First-principles data

formula & case & theory & remark & result \\
\hline
bare Pt(111) & one impact of a neutral 6.8 eV Xe atom, incident at 30° from the normal, on a line that passes 1.24 Å from Pt at the top and 1.32 Å from Pt at the top, slab at 0 K, depths below the host's highest atom, negative above it & r2SCAN molecular dynamics & one trajectory, not a mean & kinetic energy (KE) of the substrate atoms at a simulation time of 1.3 fs 0.00 eV; kinetic energy (KE) of the substrate atoms at a simulation time of 24 fs 0.00 eV; kinetic energy (KE) of the substrate atoms at a simulation time of 44.4 fs 0.00 eV; kinetic energy (KE) of the substrate atoms at a simulation time of 64.9 fs 0.00 eV; kinetic energy (KE) of the substrate atoms at a simulation time of 87.6 fs 0.45 eV; kinetic energy (KE) of the substrate atoms at a simulation time of 93 fs 0.97 eV \\
W(100) without adsorbates & one impact of a neutral 15 eV He atom, incidence: normal, impact parameters: 0.77 Å (first-layer W) and 1.23 Å (W, 1.5 Å deep), slab temperature: 0 K, depth origin: topmost host atom, positive downward & r2SCAN molecular dynamics & one trajectory, not a mean & kinetic energy (KE) of the substrate atoms at a simulation time of 0.5 fs 0.00 eV; kinetic energy (KE) of the substrate atoms at a simulation time of 2.9 fs 0.00 eV; kinetic energy (KE) of the substrate atoms at a simulation time of 5.3 fs 0.00 eV; kinetic energy (KE) of the substrate atoms at a simulation time of 7.8 fs 0.00 eV; kinetic energy (KE) of the substrate atoms at a simulation time of 11.1 fs 0.16 eV; kinetic energy (KE) of the substrate atoms at a simulation time of 14.1 fs 0.51 eV \\
clean monoclinic HfO$_2$(-111) surface & one impact of a neutral 50 eV Ar atom, incident along the normal, aimed at a point 0.1 Å from the highest Hf atom, on a line that passes 1.69 Å from O at the top and 0.10 Å from Hf 0.9 Å below the top, slab at 0 K, depths below the host's highest atom, negative above it & r2SCAN molecular dynamics & the pseudopotentials make the closest collision's repulsion too high; one trajectory, not a mean & kinetic energy (KE) of the substrate atoms at a simulation time of 0.8 fs 0.00 eV; kinetic energy (KE) of the substrate atoms at a simulation time of 5 fs 0.00 eV; kinetic energy (KE) of the substrate atoms at a simulation time of 9.2 fs 0.00 eV; kinetic energy (KE) of the substrate atoms at a simulation time of 13.4 fs 0.02 eV; kinetic energy (KE) of the substrate atoms at a simulation time of 17.7 fs 0.26 eV; kinetic energy (KE) of the substrate atoms at a simulation time of 22.8 fs 6.76 eV \\